Compound; Symmetry; Theory; Band gap pressure coefficient [meV/GPa]; Computed band-gap deformation potential dE_g/d ln V [eV]; Computed aV (lowest direct gap) [eV]; Inverse volume compressibility [GPa]
C5H10F2N2; C2/c; r2SCAN+rVV10; 253; -2.92; -3.08; 11.6